Formula	Symmetry	System	Method	Remark	Result
BiSbSe3	Pnma	-	PBE	-	theoretical direct band gap 0.956 eV
TiMoSi4	F222	(1 1 0) slab, 6.0 Å film	LDA	-	vacuum work function 4.49 eV
AlInGaB3N3P3	P3	-	HSEsol	doubtful: it includes the strain energy of another functional's geometry	mixing enthalpy with respect to P31m Al2GaB3N3P3 and P31m In2GaB3N3P3 -8.828 meV/atom
MgCdZn2S4	P3m1	(11-20) slab, 7.8 Å film	revPBE	-	theoretical energy band gap 2.60 eV